GaEt3 adsorbed on amorphous Si3N4 with 4.3 NH2 and 4.3 NH per nm², coverage 0.86 per nm², intact; r2SCAN+rVV10 (remark: one small patch, and a learned potential made the glass; the surface is metastable, as it has a lower form); net Bader charge on the adsorbate: -0.11 e; vacuum level shift on adsorption: 0.78 eV
SF4 on Ir(111) bearing a (2×2) quarter layer of O at fcc sites, coverage 0.98 per nm², intact; r2SCAN+rVV10 (remark: at best metastable, as a reacted form is lower in r2SCAN+rVV10); net Bader charge on the adsorbate: -0.09 e; work function change on adsorption: -0.05 eV
adsorbed cyclo[CH(SiI2)CHCHCHCH] on the Si-terminated NiSi2(111) surface; rev-vdW-DF2; net Bader charge on the adsorbate: -1.18 e; work function change on adsorption (one adsorbate per 1.15 nm²): -0.12 eV; highest harmonic wavenumber of the adsorbate: 3095 cm-1
SiH3Cl adsorbed on bare CoSi2(111), ending in a Si-Co-Si trilayer, coverage 0.91 per nm², intact; r2SCAN+rVV10 (remark: at best metastable, as a reacted form is lower in r2SCAN+rVV10); net Bader charge on the adsorbate: -0.03 e; work function change on adsorption: -0.12 eV
adsorbed CH3CC on Mo(111); rev-vdW-DF2; net Bader charge on the adsorbate: -1.51 e; work function change on adsorption (one adsorbate per 1.2 nm²): -0.23 eV; highest harmonic wavenumber of the adsorbate: 2999 cm-1
CH2CH on a C54 TiSi2(131) surface terminated by both Si and Ti atoms (indexed with a < b < c); rev-vdW-DF2; net Bader charge on the adsorbate: -1.31 e; work function change on adsorption (one adsorbate per 1.11 nm²): -0.05 eV; highest harmonic wavenumber of the adsorbate: 3064 cm-1
PhSH adsorbed on Ru(0001), with a full layer of H in fcc hollows, coverage 0.99 per nm², intact; r2SCAN+rVV10; net Bader charge on the adsorbate: 0.08 e; work function change on adsorption: -0.38 eV
Ta((CH3)3CN)(HN(CH3)2)(N(CH3)2)2(NH2) adsorbed on N-terminated ε-TaN(10-11); rev-vdW-DF2; net Bader charge on the adsorbate: -0.47 e; work function change on adsorption (one adsorbate per 1.96 nm²): -1.02 eV; highest harmonic wavenumber of the adsorbate: 3458 cm-1
HfCp(NMe2)3 adsorbed on bare Si0.5Ge0.5(100), with buckled dimers (p(2×2)), coverage 0.82 per nm², intact; r2SCAN+rVV10 (remark: partly dissociated, with a bond stretched by over 18%; one random arrangement of the alloy; at best metastable, as a reacted form is lower in r2SCAN+rVV10); net Bader charge on the adsorbate: -0.17 e; vacuum level shift on adsorption: -1.09 eV
CNH2 adsorbed on Si-terminated HfSi(210) (axes b < c < a); rev-vdW-DF2; net Bader charge on the adsorbate: -1.40 e; work function change on adsorption (one adsorbate per 1.07 nm²): -0.48 eV; highest harmonic wavenumber of the adsorbate: 3420 cm-1
Hf(HI)N adsorbed on Hf/N-terminated HfN(100); rev-vdW-DF2 (remark: the program warned about an electronic state; some starts fell apart, so it may be short-lived); net Bader charge on the adsorbate: -0.57 e; work function change on adsorption (one adsorbate per 1.03 nm²): 0.91 eV; highest harmonic wavenumber of the adsorbate: 1247 cm-1
Si2Cl6 adsorption on TiN(111) carrying a complete O overlayer in the positions of the next N plane, coverage 1.08 per nm², intact; r2SCAN+rVV10 (remark: an idealized termination); net Bader charge on the adsorbate: 0.02 e; work function change on adsorption: -0.04 eV